Simulation summary

HISS run on H_i near the a-HfO2/a-InGaZn4O7 interface, 4.7 Å inside a-HfO2 from interface 1, coordinated by 1 O (q = +1) or 3 Hf (q = -1) (remark: one site in one model; one charge is only metastable; the same calculation in HSE06 missed its lab check) finished: E(+1/0) − EV, with EV of amorphous InGaZn4O7 = 7.54 eV, E(+1/-1) − EV, with EV of amorphous InGaZn4O7 = 4.62 eV
HISS run on H_i near the a-Al2O3/a-InGaZn4O7 interface, 3.9 Å inside a-Al2O3 from interface 1, coordinated by 1 O (q = +1) or 2 Al (q = -1) (remark: one site in one model; a metastable level in HSE06; the same calculation in HSE06 missed its lab check) finished: E(0/-1) − EV, with EV of amorphous InGaZn4O7 = 2.28 eV